Tersoff (force field) predicts that Si3C in R3m has an average volume per atom of 14.4 Å³/atom.